Calculated properties

compound & case & theory & remark & Al Bader charge (ground state) [e] & final-state Bader charge of Al, including the core-hole charge [e] \\
\hline
bare a-Al2O3 surface & surface Al atom (bonded to 4 O; 2.4 Å below the adsorbate-free surface's top heavy atom) beside reacted SiCl4 (split into Cl2Si (on O) and 2 × Cl (on Al)), coverage 0.90 per nm² & r2SCAN on r2SCAN+rVV10 geometries & one small patch, and a learned potential made the glass; other products may be lower & 2.48 & 2.94 \\